Q: What does dielectric-dependent PBE0 give for the SnSrO$_3$/GaN insulator-semiconductor interface (remark: a learned potential made the glass)?
A: The theoretical insulator gap is 4.253 eV.

Task: estimate the r²SCAN+rVV10 result for I41/amd TiO2(101) on P42/mnm IrO2(100) (remark: this method missed its lab check).
Answer: static permittivity of the film's bulk crystal along the normal 54.2 and electronic permittivity of the film's bulk crystal along the normal 6.12

Task: estimate the r²SCAN+rVV10 result for tetragonal ZnSnAs$_2$(110) on a tetragonal CdGeAs$_2$(110) substrate (remark: not checked against measurements).
Answer: valence offset (film less substrate) 0.07 eV and conduction offset (film less substrate) 0.23 eV

Task: estimate the r2SCAN result for amorphous Sn0.6Hf0.4O2 on Si (remark: a learned potential made the glass; this method failed its lab check).
Answer: insulator density 7.085 g/cm³ and insulator's optical permittivity 3.920

Task: estimate the r²SCAN+rVV10 result for a film of Ir(001) on CaMoO$_4$(001) (scheelite structure) (remark: this method failed a lab check: a work of adhesion's change between two substrates).
Answer: work of separation 1.30 J/m², work of adhesion (at most twice the metal's surface energy) 1.30 J/m² and contact angle 129 degrees

Task: estimate the r²SCAN+rVV10 with HSE06 band edges result for orthorhombic LiB$_3$O$_5$(100) on a rhombohedral RbHoS$_2$(10$\bar{1}$4) substrate (remark: 4f levels left out).
Answer: valence offset (film less substrate) -4.34 eV and conduction offset (film less substrate) 0.92 eV

Q: What does r²SCAN+rVV10 give for a film of Pd(111) on BiOCl(001) (matlockite structure) (remark: this method failed a lab check: a work of adhesion's change between two substrates)?
A: The work of separation is 0.60 J/m², the work of adhesion (at most twice the metal's surface energy) is 0.60 J/m² and the contact angle is 133 degrees.

Task: estimate the r²SCAN+rVV10 result for monoclinic TaTe$_2$(20$\bar{1}$) on top of wurtzite-stannite Cu$_2$ZnSiS$_4$(010).
Answer: shortest distance across 2.65 Å and interface dipole -0.19 eV

Q: What does r2SCAN give for a V$_3$Si/CdSe(000$\bar{1}$) Schottky junction?
A: The interface energy is 0.58 J/m².

Task: estimate the r2SCAN result for P segregated at the SiO$_2$/Si(110) interface on the Si site, graded interface model (0.8×10¹⁴ per cm²) (remark: a nearly equal site gives another shift; includes band bending; an idealized interface; this method failed its lab check).
Answer: potential step from the dopant (rise of SiO2's bands against Si's) -0.47 eV

Task: estimate the r²SCAN+rVV10 result for a film of Co(0001) on AlF$_3$(01$\bar{1}$2) (rhombohedral trifluoride structure).
Answer: spacing 2.10 Å

Q: What does r²SCAN+rVV10 give for a film of CuZn(110) on Sn-terminated SrSnO$_3$(010) (orthorhombic perovskite structure) (remark: this method failed a lab check: a work of adhesion's change between two substrates)?
A: The work of separation is 1.53 J/m², the work of adhesion (at most twice the metal's surface energy) is 1.53 J/m² and the contact angle is 93 degrees.